With ωB97X-D3(BJ), we obtain for the transition state for the gas-phase protolysis reaction MoO(OH)Cl3 + H2O → MoO(OH)2Cl2 + HCl (singlet path) an incipient H–Cl bond distance of 1.47 Å and a Mayer bond order of the incipient H···Cl bond of 0.62. With r²SCAN+rVV10, we obtain for Re_4 cluster on the clean distorted cubic TaN(100) surface (lowest form found, unreacted with the surface) (remark: this method missed its lab check; rests on an intact structure that is metastable against reacting with the surface; the program warned about an electronic state; the slab's magnetism may be an artefact; a soft, vacancy-free slab, unlike the real crystal) an island binding energy per atom with respect to well-separated adatoms (> 0 if bound) of 1.36 eV, an adatom detachment energy (one atom, final state an isolated adatom) of 2.22 eV, a per-atom energy with the bulk metal as zero of 2.35 eV, an average binding energy per atom of the supported cluster, free-atom reference (positive = bound) of 5.61 eV and an energy cost of dividing into two surface-bound clusters with 2 and 2 atoms of 2.58 eV. With ωB97X-D3(BJ), we obtain for the gas-phase protonolysis Al(CH3CH(CH3)O)(CH3)2 + CH3SH → Al(CH3CH(CH3)O)(CH3S)(CH3) + CH4 a ΔS_rxn at 298 K and 1 bar of -45.5 J/(mol K) and a zero-point vibrational energy contribution to the heat of reaction of 7.6 kJ mol⁻¹. With HSE06 on r²SCAN geometries, we obtain for a Ga atom (bonded to 4 O; 3.36 Å from the defect) at an O vacancy (charge 0; the missing O was bonded to 2 Ga and 1 Zn; nearest metals Ga at 1.3 Å, Zn at 1.9 Å, Ga at 2.7 Å, Zn at 2.8 Å and In at 3.4 Å) in amorphous 2:1:2 indium-gallium-zinc oxide (remark: such values missed their lab check; a learned potential made the glass; includes a lasting rearrangement of the glass) a gallium-71 quadrupolar coupling C_Q of -19.5 MHz. Calculations on the recoil ejection of SiBr from the surface of Si(100)-(2×1):H surface (one H per dimer atom) after substitution of Br for H at 3.4 sites/nm² (kick along the outward normal to the group SiBr as a whole, which has 3 Si-Si bonds to the surface and whose Si lies 2.07 Å below the highest atom, 1.18 nm² cell at 0 K, one trajectory after a recoil of 19.03 eV) with r²SCAN molecular dynamics yield a maximum retarding force on the recoiling SiBr fragment of 4.58 eV/Å, an upward displacement of the SiBr at maximum restoring force of 1.21 Å, a polar emission angle of SiBr on clearing the surface of 9 degrees, a translational kinetic energy of SiBr parallel to the surface at the moment of escape of 0.21 eV, a kinetic part of the SiBr rovibrational energy at escape of 0.01 eV and an E_kin of the slab at the instant the ejected SiBr clears the surface of 0.65 eV. With HISS + transition-state theory with a kT/h prefactor, we obtain for Si dangling bond back-bonded to two Si and one O near the Al2O3/Si(001) interface (0.6 Å into the Si from interface 1, the upper (001) face of Si against Al2O3, total charge 0, reaction: among the atoms of Si-H + HCl, a step that breaks Si-H and O-H and forms Si-Cl, Al-O and H-H) (remark: one path at one site in one model; a more direct path may be much lower; not checked against measurements) a log10 k_f (k_f in s⁻¹, ZPE-corrected) at 125 °C of -3.3 and a log10 k_f (k_f in s⁻¹, ZPE-corrected) at 400 °C of 3.5. With r²SCAN+rVV10, we obtain for the band of the C-H stretch of CH3 bonded to C (mixed with the C-H stretch of CH2 bonded to C and Ga; one mode per cell) at the reacting site after the step O-H* + GaEt3 → O-GaEt2* + C2H6 on hydroxylated monoclinic HfO2(-111), with 2.3 terminal OH and 2.3 bridging OH per nm² (1.3 nm² cell) (remark: such values missed their lab check in r2SCAN+rVV10; the product may have lower forms) a vibrational frequency in the harmonic approximation of 3039 1/cm, a Morse estimate of the anharmonic vibrational wave number of 2904 1/cm and a harmonic frequency ω of the deuterated analog (D for H) of 2240 1/cm. Calculations on oxygen vacancy with incorporated nitrogen near the interface between amorphous SiO2 and the amorphous InGaZnO4 beneath it (2.2 Å into the amorphous InGaZnO4 from interface 2) with r2SCAN (remark: one site in one model; the defect moves or rebonds away from this site; an unsure charge correction; a lower structure may be missing; the passivant doesn't stay bonded at the defect; includes a wider rearrangement of the stack; not checked against measurements) yield an E_reaction (passivation, N2 reservoir) at E_F = E_midgap of amorphous InGaZnO4, negative for exothermic of 1.43 eV and an E_reaction (passivation by NH3, −3/2 H2) at E_F = E_midgap of a-InGaZnO4, negative for exothermic of 2.42 eV. With HISS, we obtain for interstitial O near the interface of SiO2 on Si0.5Ge0.5(001) strained to Si (2.4 Å into the amorphous SiO2 from interface 1, bonded to 2 Si at charge 0, bonded to 2 Si at charge -2) (remark: one site in one model; one charge is only metastable; includes a wider rearrangement of the stack; the defect moves or rebonds away from this site; not converged with the cell's size; its depth differs with its charge; the same calculation in HSE06 missed its lab check) a thermodynamic charge-state transition energy (0/-2) from the valence band top of Si0.5Ge0.5 of -0.55 eV and a thermodynamic charge-state transition energy (-1/-2) from the valence band top of Si0.5Ge0.5 of -1.09 eV. With r²SCAN+rVV10 on rev-vdW-DF2 geometries, we obtain for an ordered monolayer of the thiol C6H6S (R-SH → RS* + ½ H2, R = phenyl) on unmodified rhodium (111) (3.22 molecules per nm², 1 per cell) (remark: not checked against measurements) a monolayer formation energy per molecule from the uncoated substrate and the vapor (negative values favorable) of -2.61 eV and a work function of the surface without the monolayer of 5.25 eV. Calculations on an interstitial Ag atom (Ag_i) in ordered AlSb0.75As0.25 in P-43m (an ordered alloy) with HSE06 yield a closest silver–aluminum distance, charge state +1 of 2.78 Å. Calculations on the gas-phase reaction Mo(cyclo[CH2CHCHCHCHCHCH])(CO)2 + Si(OH)(OSiH3)3 → MoH(OSi(OSiH3)3)(cyclo[CH2CHCHCHCHCHCH])(CO)2 (second reactant: a molecular model of a lone silanol; surface modeled: silica) with r²SCAN-D4//ωB97X-D3(BJ) (remark: not checked against measurements) yield a 298 K activation enthalpy for the singlet channel measured from the separated-reactant asymptote of -30.7 kJ mol⁻¹.